Computed values

| crystal | theory | remark | result |
|---|---|---|---|
| C2/m Al2O3(100) on P63/mmc Ru(10-10) | r2SCAN+rVV10 | an idealized interface; this method failed its lab check | inverse interface capacitance with relaxed ions -0.2 m²/F; added equivalent oxide thickness with relaxed ions -0.1 Å |
| P21/m TaSe3(001)/I4/mmm Bi2O2Se(103) stack | r2SCAN+rVV10 | this method failed a lab check: work of separation | work of separation 0.38 J/m² |
| Rh(001) on SrO(110) (rock salt structure) | r2SCAN+rVV10 | - | spacing 2.29 Å |
| Pnma LaLuO3(100)/Fm-3m Ag(110) stack | r2SCAN+rVV10 | an idealized interface; this method failed its lab check | inverse interface capacitance with relaxed ions 1.4 m²/F; added equivalent oxide thickness with relaxed ions 0.5 Å |
| monolayer ZrNCl on Re(10-10) | r2SCAN+rVV10 | - | unrelaxed work of separation 0.543 J/m²; spacing 2.74 Å; work function of the contact 4.795 eV; change of vacuum level on adding the sheet -0.110 eV |
| monolayer ZrS3 on Cu(110) | r2SCAN+rVV10 | the sheet didn't stay whole | unrelaxed work of separation 2.238 J/m²; spacing 2.227 Å; work function of the contact 4.482 eV; change of vacuum level on adding the sheet 0.694 eV |
| ScAs on Si(001) | r²SCAN | - | interface energy 1.32 J/m² |
| P-4m2 AlGaAs2(100) [zincblende (110)]/I-42d AgInS2(110) interface | r2SCAN+rVV10 with dielectric-dependent hybrid r2SCAN band edges | not checked against measurements | valence offset (film less substrate) 0.86 eV; conduction offset (film less substrate) 0.96 eV |
| Fm-3m HfN(100) on P-421m BaSe3(001) | r2SCAN+rVV10 with HSE06 band edges | this method failed a lab check: a barrier's change between two metals on one substrate | electron barrier 0.68 eV; hole barrier 1.18 eV |
| I4/mmm WSi2(110)/Cmcm HfGe2(010) stack | r2SCAN+rVV10 | - | work of separation 3.38 J/m²; shortest distance across 2.60 Å; contact potential 0.46 eV |
| Fm-3m YSb(100) on P-4m2 InGaSb2(001) [zincblende (100)] | r2SCAN+rVV10 with HSE06 band edges | this method failed a lab check: a barrier's change between two metals on one substrate | electron barrier 0.32 eV; hole barrier -0.20 eV |
| ZrS3/GaSe vdW heterojunction | r2SCAN+rVV10 with HSE06 band edges | - | electron barrier from the lower sheet into the upper -1.253 eV |
| I4/mcm CuAl2(110)/Pa-3 PtP2(100) stack | r2SCAN+rVV10 | - | shortest distance across 2.36 Å; interface dipole -0.74 eV |
| crystalline HfWC2/HfO2, with 4.5 O/nm² at the interface | r2SCAN with HSE06 band edges | a learned potential made the glass; doubtful | hole barrier 3.972 eV |
| Bi3Zr/ZrO2 | r²SCAN | a learned potential made the glass | work function of the parted electrode 3.666 eV; unrelaxed work of separation 1.092 J/m² |
| Fd-3m ZnGa2O4(110)/F-43m BAs(110) interface | r2SCAN+rVV10 with HSE06 band edges | - | valence offset (film less substrate) -3.39 eV; conduction offset (film less substrate) -0.73 eV |
| NiAs on CdS(000-1) | r2SCAN with HSE06 band edges | this method failed a lab check: a barrier's change between two contacts on one III–V crystal; this method failed a lab check: a barrier's change between two nitrides or other such compounds on Si or Ge | electron barrier 0.48 eV; hole barrier 1.68 eV |
| RhSn2 on c-BN(001) | r²SCAN | - | interface energy 4.63 J/m² |
| Pnma LaGaO3(001)/P21/c La2Si2O7(011) interface | r2SCAN+rVV10 with HSE06 band edges | - | valence offset (film less substrate) 0.11 eV; conduction offset (film less substrate) -1.33 eV |
| amorphous Mg0.9Hf0.1O0.8N0.2 on 4H-SiC | r²SCAN | a learned potential made the glass | insulator density 3.816 g/cm³; insulator's optical permittivity 3.491 |
| Nb2O5(110) (B-type pentoxide type) with a Fe(110) overlayer | r2SCAN+rVV10 | - | spacing 1.47 Å |
| IrSi on amorphous Al2O3 | r²SCAN | a learned potential made the glass | work function of the parted electrode 4.843 eV; unrelaxed work of separation 1.642 J/m² |
| SrTi0.5Sn0.5O3/SrHf0.75Zr0.25O3, coherently strained to (001)-oriented PbZr0.75Ti0.25O3 | a dielectric-dependent hybrid + spin-orbit coupling | - | hole barrier from the first layer into the second 0.355 eV; calculated first layer's gap 4.854 eV; calculated second layer's gap 6.281 eV |
| R3m NiS(02-21) contact to P42/mcm AgTaF6(110) | r2SCAN+rVV10 with HSE06 band edges | this method failed a lab check: a barrier's change between two metals on one substrate | electron barrier 2.99 eV; hole barrier 2.21 eV |